DFT results

According to r²SCAN+rVV10, a freestanding Hf₀.₅Zr₀.₅O₂ membrane with (011) faces and 5 cation layers, derived from the monoclinic P21/c polymorph (layered order with Hf and Zr each on every other plane, no surface passivation) (remark: not checked against measurements) has a mean bond length of O bound to 2 cations (at the face with the higher vacuum level) of 2.00 Å, a mean Bader charge of O bound to 2 cations (at the face with the higher vacuum level) of -1.25 e, a mean bond length of O bound to 3 cations (at the face with the higher vacuum level) of 2.20 Å and a mean Bader charge of O bound to 3 cations (at the face with the higher vacuum level) of -1.33 e.